First-principles data

## Ba₂AlGe₂ [C2/m, no. 12]
r²SCAN results
modulus of rigidity (G): 8 GPa
Young's modulus: 22 GPa

## MgPtO₃ [R3̄, no. 148]
G0W0 with the Bethe-Salpeter equation (from r²SCAN) results
remark: estimated for the indirect exciton, with the direct one at 3.02 eV
computed G0W0+BSE optical gap: 2.90 eV

## Ag2SnSeS2 [Imm2]
r²SCAN+rVV10 results
enthalpy of formation: -0.29 eV per atom

## Zr₂TlN MAX phase
HSE results
computed bandgap: 0.00 eV

## GeI₂Br [C2/m, no. 12]
r²SCAN+rVV10 results
bulk modulus B0: 9 GPa

## BaCu₂GeS₄ [P3₁21, no. 152]
DD-r²SCANH with spin-orbit coupling results
excess of the smallest direct bandgap over the fundamental bandgap at the DD-r2SCANH level: 0.01 eV

## HfZrOs₂(331) surface [Fm3̄m, no. 225]
r²SCAN+rVV10 results
surface energy σ: 3.22 J/m²

## Mg3NiO4 [Pm-3m], neutral Ni vacancy, Ni-rich
r²SCAN+U results
defect formation energy: 3.82 eV

## Sc₆In₂O [Fm3̄m, no. 225]
r²SCAN results
density: 4.73 g/cm³
decomposition energy ΔEd (compound minus competing phases): 24 meV/atom
cohesive energy (E_coh): 4.58 eV per atom
total DOS at the Fermi energy: 0.72 per eV per atom

## Mn₇Ru₃ [P2₁, no. 4]
r²SCAN results
maximum local magnetic moment: 3.86 μB
μ_0M_s: 0.23 T
absolute spin polarisation at the Fermi level: 1 %
E(lowest non-FM order) − E(FM): -247 meV per magnetic atom

## Mo₃Zn₂N [P4₁32, no. 213]
r²SCAN results
Wulff shape elongation: 1
particle flatness (Wulff model): 1
Wulff-averaged surface energy: 2.251 J/m²
formation energy at a particle size of 5 nm: 0.018 eV per atom
sphericity of the Wulff shape: 0.98

## Ba₃Si₆O₁₂N₂ [P3̄, no. 147]
G0W0 with the Bethe-Salpeter equation (from r²SCAN) results
lowest direct excitonic transition energy from G₀W₀ and the Bethe–Salpeter equation: 7.10 eV
computed exciton binding energy Eb accounted for in the optical band gap: 0.73 eV